{"compound": "hcp cobalt", "system": "vacancy-assisted diffusion of substitutional Au on Co sites, path: the lowest for long-range travel", "method": "RPBE", "migration barrier [eV]": 0.97}
{"compound": "Nb4N3", "space_group": "I4/mmm", "system": "Hf migration by the vacancy mechanism, on Nb's site, paired with a vacancy of Nb", "method": "optB86b-vdW on r²SCAN geometries", "remark": "not checked against measurements; activation energies built on it missed their lab check", "migration barrier (within the (001) plane) [eV]": 3.84, "upper bound on the migration barrier (in all three dimensions) [eV]": 4.47, "top of the highest hop in which the guest moves (above the lowest guest-vacancy pair) [eV]": 3.08}
{"compound": "Au", "space_group": "Fm-3m", "system": "W migration by the vacancy mechanism, on Au's site, paired with a vacancy of Au", "method": "PBEsol on r²SCAN geometries", "remark": "not checked against measurements", "migration barrier (in all three dimensions) [eV]": 1.89, "top of the highest hop in which the guest moves (above the lowest guest-vacancy pair) [eV]": 1.89, "solute-vacancy binding energy (positive if they attract) [eV]": 0.06}
{"compound": "tungsten (W)", "space_group": "Pm-3n", "system": "interstitial Be (Be_i) diffusion", "method": "RPBE on r²SCAN geometries", "remark": "not checked against measurements; activation energies built on it missed their lab check", "migration barrier (in all three dimensions) [eV]": 0.31}